With DFT (PBEsol), we obtain for ZrTi₃Si₃Ge [Pm] (+0.8% equibiaxial strain in (001)) a density of electronic states g(E) within roughly 0.2 eV on either side of the Fermi level of 0.294 states/eV per atom, a strain energy E_s of 1.601 meV/atom and an average in-plane normal stress (+ tensile, − compressive) of 2.147 GPa.